[transition-state theory on ωB97M-V//r2SCAN+rVV10] amorphous SiO2 surface with an OH density of 4.1 nm⁻², reaction O-[C5H13O2Si]* + HfCp(NMe2)3 → O-Hf(C5H5)(NMe2)2* + [C5H13O2Si]NMe2 (HfCp(NMe2)3 = (cyclopentadienyl)tris(dimethylamido)hafnium) at a full inhibitor layer of trimethoxy(propyl)silane (bound by Si(nPr)(OMe)3 + H* → SiC5H13O2* + CH4O; 2.8 per nm²), less one molecule per cell,, lateral cell area 1.45 nm², under 10 Pa of gas (remark: not checked against measurements; an unconfirmed saddle; one patch of a glass that a learned potential made; the slab has a lower form; with estimated vibrations): decadic logarithm of the rate coefficient in s⁻¹ for reaction out of the adsorbed state at 250 °C = -12.7